Calculated properties

1. monoclinic BiLu<sub>2</sub>O<sub>8</sub>Ta (C2, #5): DFT (r2SCAN) avg. NN distance at the Ta site (6 neighbors) 2.084 Å
2. SrTaP2O8 (C2/m): DFT (r2SCAN) avg. NN distance at the Ta site (6 neighbors) 2.037 Å
3. monoclinic C<sub>4</sub>HfNb<sub>2</sub>Ta (P2/m, #10): DFT (r2SCAN) avg. NN distance at the Ta site (6 neighbors) 2.242 Å
4. monoclinic Li<sub>2</sub>NaO<sub>6</sub>Ta<sub>3</sub> (Cm, #8): DFT (r2SCAN) avg. NN distance at the Ta site (6 neighbors) 2.142 Å
5. monoclinic CN<sub>2</sub>TaW<sub>2</sub> (Cm, #8): DFT (r2SCAN) avg. NN distance at the Ta site (6 neighbors) 2.206 Å
6. monoclinic C<sub>4</sub>Nb<sub>2</sub>TaW (Cm, #8): DFT (r2SCAN) avg. NN distance at the Ta site (6 neighbors) 2.254 Å
7. monoclinic MnTaTe<sub>4</sub> (P2/m, #10): r2SCAN+rVV10 avg. NN distance at the Ta site (6 neighbors) 2.784 Å
8. monoclinic ordered TaSe<sub>0.75</sub>S<sub>1.25</sub> (Cm, #8): rVV10 avg. NN distance at the Ta site (6 neighbors) 2.549 Å
9. monoclinic O<sub>4</sub>ScTa (C2/m, #12): hybrid DFT (HSE06) avg. NN distance at the Ta site (6 neighbors) 2.006 Å